First-principles data

AlN, hydrogen–vacancy defect pair (Hᵢ–V_Al), charge +1, spin 3/2, about Cs symmetry, nucleus: Al with 4 N at 1.87 to 1.88 Å, 1.88 Å from the atom with the most spin, mean of 2 alike, the higher in isotropic coupling's size of 2 such
functional: r2SCAN on HSE06 geometries
remark: a state with opposed spins is lower; the ground state is unsure; the isotropic part lacks core polarization
a_iso(²⁷Al): -9.80 MHz
²⁷Al anisotropic hyperfine constant b (A∥ = a + 2b): 0.29 MHz

corundum (Al₂O₃), nitrogen–carbon defect pair (N_O–C_O), charge +1, spin 1, about C1 symmetry, nucleus: Al with 5 O at 1.86 to 1.99 Å and 1 C at 2.02 Å, 2.02 Å from the atom with the most spin
functional: HSE
remark: the ground state is unsure; the isotropic part lacks core polarization
a_iso(²⁷Al): 63.7 MHz
²⁷Al anisotropic hyperfine constant b (A∥ = a + 2b): 7.25 MHz

diamond cubic Si (Fd-3m), Al on Si's site next to interstitial Ni, charge 0, spin 1/2, about Cs symmetry, nucleus: Al with 1 Ni at 2.36 Å and 4 Si at 2.39 to 2.56 Å, part of the defect, 2.36 Å from the atom with the most spin
functional: HSE
remark: the isotropic part lacks core polarization
a_iso(²⁷Al): 5.75 MHz
²⁷Al anisotropic hyperfine constant b (A∥ = a + 2b): 13.2 MHz